Computed values

With rev-vdW-DF2, we obtain for a 4-atom Co cluster on bare Si(100), with buckled dimers (p(2×2)) (lowest form found, unreacted with the surface) (remark: the same calculation in r2SCAN+rVV10 missed its lab check; an atom lies within the surface; the intact adatom is only metastable; rests on an intact structure that is metastable against reacting with the surface; its magnetic state differs between methods; the flat form isn't level) a binding energy per atom against isolated adatoms (positive if bound) of 0.45 eV.
With rev-vdW-DF2, we obtain for W_4 cluster on uncovered β-Si3N4(0001) (lowest form found, unreacted with the surface) (remark: the same calculation in r2SCAN+rVV10 missed its lab check; the intact adatom is only metastable; the surface is metastable, as it has a lower form) a binding energy per atom against isolated adatoms (positive if bound) of 0.12 eV and an energy to detach one atom as an isolated adatom of -0.23 eV.